Simulation summary

## reaction Mo(N(CH3)2)4(g) + 8/7 HCHO(g) → Mo(s) + 24/7 HN(CH3)2(g) + 4/7 HCN(g) + 8/7 CO(g) + 4/7 CH3(g)
RPBE//rev-vdW-DF2 results
remark: this method missed its lab check, putting depositions too far uphill
reaction energy (electronic): 0.17 eV
Gibbs free energy of reaction at 200 °C and 1 bar partial pressure of each gas: -2.59 eV
Gibbs free energy of reaction at 300 °C and 1 bar partial pressure of each gas: -3.14 eV
Gibbs free energy of reaction at 400 °C and 1 bar partial pressure of each gas: -3.68 eV